According to DFT-r2SCAN, the MoCo2B4(001) surface (Immm) (t_film = 18.5 Å) has a surface energy σ of 2.53 J/m2.
At the DFT-PBEsol level, the Cd_Al defect in LiRhAl2 (Fm-3m) (1 in every 16 substituted) shows a length of lattice vector a of 6.029 angstrom, an average distance from the impurity site to the 8 nearest atoms of 2.661 angstrom and a change in cell volume per atom of 1.369 %.
According to DFT-PBEsol, the Ga2AlSb3(110) surface (C222_1) (t_film = 11.6 Å) has an electron affinity (EA) of 4.08 eV.
According to DFT-PBEsol, the (001) surface of tetragonal scheelite BiVO4 (I41/a) (5.8 Å film) has a theoretical VBM–CBM gap of 2.60 eV.
According to DFT-PBEsol, the BAlN2(11-20) surface (P3m1) (t_film = 8.6 Å) has a mean distance to the closest neighbouring atom of 1.593 angstrom, a geometric slab thickness excluding atomic radii of 7.455 angstrom and a shortest interatomic distance d_min of 1.441 angstrom.
According to DFT-PBE, AlIn3PAs2Sb (Pm) has a ΔH_f of -0.24 eV atom⁻¹.
Experimentally, FeGe (B20, P213) has a saturation moment per atom of 0.5 μB (bulk, field-saturated helimagnet). At the DFT-PBE level, hexagonal FeGe (P6/mmm) shows a magnetization M of 0.69 μB/atom.
In experiments on LiInO2 (I41/amd), a = 4.316, c = 9.347 Å (tetragonal, α-LiFeO2 type, X-ray diffraction). According to DFT-PBE, α-LiFeO2-type LiInO2 has a length of lattice vector a of 4.375 angstrom and a lattice constant c of 9.521 angstrom.